Ir$_{3}$NiHf$_{4}$ (Amm2, orthorhombic), wavelength: 633, thickness: 10 / r2SCAN, from the optical spectrum / free-carrier plasma energy: 3.64 eV